Simulation summary

With DFT-r2SCAN, we obtain for tetragonal Rb₅ZnGeBr₃ (No. 129) a ΔE_f of -0.9 eV per atom. With DFT-r2SCAN, we obtain for tetragonal Fe₅Al₄ (1 1 0) (No. 139) an E_vac − E_F of 4.6 eV. With DFT-r2SCAN, we obtain for WGa (C2/m) a ΔE_f of 0.0 eV per atom. With r²SCAN+rVV10, we obtain for monoclinic BiAl₂Se₅ (No. 15) a net magnetic moment μ of 0.0 μ_B/atom.